DFT results

InGa₂AlN₂P₂ (space group Pm, No. 6) | r2SCAN+SOC | average volume per atom: 16.4 Å^3/atom
Pb₂Sn₂SeSTe₂ (space group Pm, No. 6) | DFT-LDA (remark: without LO-TO splitting) | highest phonon wavenumber at q = 0 (without LO–TO splitting): 166 cm-1
Ta₂AlC MAX phase, under biaxial strain of -2% in the (112̄0) plane | hybrid DFT (HSE06) (remark: without LO-TO splitting) | highest phonon wavenumber at q = 0 (without LO–TO splitting): 730 cm-1
ZnP₂ (space group Pna2₁, No. 33) | SCAN+rVV10 | conduction-band effective mass: 0.47 m₀
Ga₃AlPAs₃ (space group Pmm2, No. 25), under biaxial strain of +3% in the (001) plane | DFT (PBEsol) (remark: doubtful) | low-frequency dielectric constant: 14.9
SrGa₄O₇ (space group C2/c, No. 15) | MACE-MPA-0+D3(BJ) (machine-learned potential) (remark: without LO-TO splitting) | highest phonon wavenumber at q = 0 (without LO–TO splitting): 767 cm-1
CsInBr₂ (space group R3̄m, No. 166) | DFT (r2SCAN) | average volume per atom: 42.4 Å^3/atom
In4Ga3Sb7 (space group R3m) | DFT (PBEsol) | lowest q = 0 optical phonon frequency ν_opt (minus sign if imaginary): 20.91 cm-1 | average κ_L at 300 K: 8.467 W m⁻¹ K⁻¹ | phonon thermal conductivity perpendicular to the c-axis at 300 K: 9.125 W m⁻¹ K⁻¹ | lattice thermal conductivity parallel to c (300 K): 7.151 W m⁻¹ K⁻¹ | average κ_L at 300 K (isotopically pure): 8.529 W m⁻¹ K⁻¹
InAl₂PAs₂ (space group I4̄m2, No. 119), -3% [110] uniaxial strain, lateral dimensions fixed | DFT-LDA | calculated electronic band gap: 1.00 eV
Ir₂PbGe (space group P6̄m2, No. 187) | DFT (r2SCAN) | largest normal-mode wavenumber at the simulation cell's Brillouin-zone center: 214.3 cm-1 | enthalpy of mixing ΔH_mix from the P63/mmc end members IrPb and IrGe: 66.60 meV per atom
Sc₂Pd₃In₂ (space group R3̄m, No. 166) | DFT-LDA | density of states within about 0.2 eV of the Fermi energy: 0.431 states/eV per atom
Heusler FeCo₂Ge, [111] axis strained uniaxially by -0.8% | hybrid DFT (HSE06) | lowest q = 0 optical phonon frequency ν_opt (minus sign if imaginary): 204.3 cm-1
half-Heusler LiZnAs (space group F-43m) | MS-PBEl | enthalpy of formation: -0.51 eV per atom
InAsO₄ (space group I4₁/amd, No. 141) | DFT (PBEsol) | low-frequency dielectric constant: 11.0
CrB-type YGe (space group Cmcm), -0.8% biaxial strain in the (001) plane | PET-OMAD-S (machine-learned potential) | average volume per atom: 21.8 Å^3/atom
Hf₃W₂ (space group R3̄m, No. 166) | hybrid DFT (HSE06) | bulk modulus B_0: 161 GPa